Computed values

ZrHg [P4/mmm] / r²SCAN+rVV10 (remark: the magnetic order is undecided) / largest atomic magnetic moment: 0.49 μB / saturation magnetization: 0.00 T / abs(P(EF)): 0.00 % / E(lowest non-FM order) − E(FM): -2 meV per magnetic atom
Mn5Ga3 [Cmmm] / r²SCAN / shear modulus G: 55 GPa / Young's modulus (Y): 133 GPa
LiTi7N8 [Pmmm, No. 47] / r²SCAN / formation energy from the elements: -1.84 eV per atom
ThCr2Si2-type BaNi2As2 / r²SCAN / density ρ: 6.70 g/cm^3 / energy relative to the most stable decomposition products: -7 meV per atom / atomization energy per atom: 4.15 eV per atom / total DOS at the Fermi energy: 0.70 per eV per atom